First-principles data

the fcc Ir(111) / 3.5 H atoms per nm² / fcc Ir(111) junction (listed from the bottom up, close-packed rows parallel, the two leads aligned) was studied in PBEsol with spin–orbit coupling + Landauer transport (remark: the same calculation in r2SCAN missed its lab check on sharp joins of pure metals; an idealized interface), where its specific resistance equals 0.173 fΩ m², its electron reflection coefficient R (mean) equals 23.9 % and its area-normalised Landauer conductance, G/A equals 1.378 ×10¹⁵ S/m².

the Σ59 (553)[1-10] symmetric tilt grain boundary in rock-salt TiN was studied in LAK + Landauer transport (remark: the same calculation in r2SCAN missed its lab check on pure metals' clean boundaries), where its specific resistance equals 1.14 fΩ m², its electron reflection coefficient R (mean) equals 59.9 % and its area-normalised Landauer conductance, G/A equals 0.5252 ×10¹⁵ S/m².